Mg4CuO5 [Immm]
functional: DFT (r2SCAN)
spin polarisation near the Fermi level: -99.98 %
maximum spin magnetic moment on a single atom: 0.634 μB